At the r²SCAN level, layered hexagonal (held flat) GaN (clamped to the wurtzite phase's (0001) plane at -3% biaxial strain) (remark: not checked against measurements) shows a film energy relative to the wurtzite-type film of 693.8 meV per formula unit.
According to r²SCAN, lanthanum-doped Al₀.₆₇Sc₀.₃₃N, hexagonal BN-like polymorph with planarity enforced, 16.7% cation-site doping (Al₂₄Sc₁₆La₈N₄₈ SQS supercell, one configuration, coherent with wurtzite (0001) at +3% biaxial strain) (remark: not checked against measurements) has a film energy relative to the wurtzite-type film of 149.3 meV per formula unit.
According to HSE06 on r2SCAN+rVV10 geometries, layered hexagonal (held flat) Al0.67Sc0.33N with B on 8.33% of the cation sites (clamped to the wurtzite phase's (0001) plane at +2% biaxial strain, one quasi-random Al28Sc16B4N48 cell) (remark: not checked against measurements) has a film energy relative to the wurtzite-type film of 137.9 meV per formula unit.
At the GGA-PBEsol level, layered hexagonal (held flat) AlN with Sc on 25% of the cation sites (clamped to the wurtzite phase's (0001) plane at -2% biaxial strain, one quasi-random Al36Sc12N48 cell) (remark: not checked against measurements) shows a film energy relative to the wurtzite-type film of 392.8 meV per formula unit.